DFT results

4H-carborundum, scandium atom occupying a silicon lattice site paired with a fluorine atom occupying a carbon lattice site (Sc$_{Si}$–F$_{C}$), 4H polytype, charge +1, spin 1/2, on the hexagonal site of C and the quasi-cubic site of Si, about Cs symmetry, nucleus: Si with 3 C at 1.85 to 1.86 Å, with the most spin by HSE06 -> ∫(ρ↑ − ρ↓) dV over the atom's Voronoi cell 0.434 electrons, l = 0 projected spin population in the atom's PAW sphere 0.025 electrons, PAW-sphere p spin population of the atom 0.175 electrons, d-projected spin magnetization within the atom's PAW sphere 0.007 electrons
NbSi$_2$ (niobium disilicide) in P6$_2$22, yttrium atom occupying a silicon lattice site (Y$_{Si}$) by optB86b-vdW on r²SCAN geometries (remark: not checked against measurements) -> Y impurity formation energy, referenced to bulk Y and bulk Si 2.58 eV
clean Ir(111), ordered monolayer of the thiol C12H10S (R-SH → RS* + ½ H2, R = biphenyl-4-yl), 3.93 molecules per nm², 2 per cell by rev-vdW-DF2 (remark: not checked against measurements) -> WF of the uncoated surface 5.80 eV
monoclinic zirconium oxide, scandium atom occupying a zirconium lattice site paired with a lanthanum atom occupying a zirconium lattice site (Sc$_{Zr}$–La$_{Zr}$), charge -1, spin 1/2, about C1 symmetry, nucleus: Zr with 7 O at 2.03 to 2.35 Å, 3.84 Å from the atom with the most spin by PBEsol on HSE06 geometries (remark: this charge is never the stable one; the isotropic part is numerically unsure by about 3 MHz; the isotropic part lacks core polarization) -> a$_{iso}$(⁹¹Zr) -0.39 MHz
elemental silicon-I, zinc at a substitutional site paired with selenium at a substitutional site (Zn$_{Si}$–Se$_{Si}$), net spin 1 μB at charge +1 and 0 μB at charge 0 by HSE06 -> trap level E$_t$ − E$_v$ (+/0) 0.03 eV, trap depth E$_c$ − E$_t$ (+/0) 1.11 eV
(101)-oriented alpha-cristobalite SiO$_2$ with 4.9 Q3 Si-OH surface sites per nm², band of the rock of CH3 bonded to N (mixed with the bend of OH bonded to Si; the higher in wavenumber of 2 such; one mode per cell) at the reacting site after the step O-HfCl3* + MeNH2 → O-HfCl2(NHMe)* + HCl (earlier: HfCl4 binds at O-H and loses Cl as HCl), 1.6 nm² cell by rev-vdW-DF2 (remark: not checked against measurements; the product may have lower forms) -> absolute IR intensity A per cell (E-field perpendicular to the surface) 0.0 km/mol
BP (F-43m) with C on 3.12% of the B sites (1.3×10²¹ cm⁻³), periodic array of neutral dopants, at the undoped r2SCAN lattice, no spin-orbit coupling by HSE06 on r²SCAN geometries (remark: this method missed its lab check; the mass is rough, as the band is strongly mixed) -> conduction-electron optical mass m$_{opt}$ 0.417 mₑ, unscreened free-carrier plasma energy 2.10 eV
a-Ti$_{30}$Al$_{45}$N$_{25}$, melt-quenched by PBEsol (remark: its elements have begun to separate, so it may depend on the cell's size; a learned potential made the glass) -> density d 3.63 g/cm3